Simulation summary

Task: estimate the r2SCAN result for FeB-type HfB in Pnma.
Answer: atomic volume 12.9 Å3/atom

Task: estimate the r²SCAN+U result for La2FeCrO6 (lanthanum iron chromium oxide) in P21/c, no. 14.
Answer: atomic volume 12.0 Å3/atom

Task: estimate the r2SCAN result for Ga4SnO8 in C2/m.
Answer: atomic volume 11.6 Å3/atom

Task: estimate the r2SCAN result for GdTaSi (gadolinium tantalum silicide) in P4/nmm, no. 129.
Answer: atomic volume 21.0 Å3/atom